At the r2SCAN level, an H atom (neighbours Ga at 1.58 Å (which has 3 O), In at 2.10 Å (5 O); nearest O at 2.61 and 2.84 Å) at an O vacancy holding one H (charge 0; as H on metal; the missing O was bonded to 1 In and 2 Ga; nearest metals Ga at 1.8 Å, Ga at 2.0 Å, In at 2.1 Å, Ga at 3.6 Å and Ga at 3.6 Å) in amorphous In-Ga oxide (In:Ga = 1:5) (remark: a learned potential made the glass; it may ionize in a larger cell; this form is never the stable one in HSE06) shows a s-orbital spin population in the atom's PAW sphere of 0.018 electrons.
According to HISS, a vacancy–Li defect pair (Vac(In)–Li(Zn)) in InGaZnO₄ [P2/m, monoclinic] (cation-ordered structure, In site coordinated by 6 O, average distance 2.19 Å, total magnetic moment 1 μB for q = -1 and 2 μB for q = -2, metastable configuration for q = -1) (remark: may be a broken-symmetry spin state; one charge is never the lowest (negative U); the carrier changes its orbital on the way; such barriers missed their lab check, and real ones can be far lower) has an activation barrier for capture of a hole at charge -2, Marcus model of 0.00 eV.
At the r2SCAN level, a C–As defect pair (Cᵢ–As(Si)) in 4H-SiC [P6₃mc, hexagonal] (4H, q = -1, Si site (4 × C at 1.89–1.90 Å)) shows a Bader charge on a single Si atom at 3.3 Å from the defect centre of 2.77 e, a Si Bader charge averaged over 2 atoms located 3.6 Å from the center of the defect of 2.75 e, a Bader charge on a single C atom at 4.4 Å from the defect centre of -2.74 e and a Bader charge on a single C atom at 4.5 Å from the defect centre of -2.76 e.
At the LAK with a full core hole on r2SCAN geometries level, an O atom (of a hydroxyl; neighbours Zn at 2.00 Å (which has 4 O), Zn at 2.03 Å (4 O), Zn at 2.08 Å (6 O); H at 1.002 Å; 1.0 Å from the defect) at interstitial H (charge +1; as a hydroxyl; nearest metals Zn at 2.4 Å, Zn at 2.4 Å, Zn at 2.5 Å, Zn at 2.7 Å and Zn at 2.8 Å) in amorphous In-Ga-Zn oxide (In:Ga:Zn = 1:1:4) (remark: such values missed their lab check; a learned potential made the glass) shows a defect-induced shift of the same atom's O K-edge onset of 1.74 eV and an O K-edge XANES centroid shift (same atom, with defect minus without) of 1.24 eV.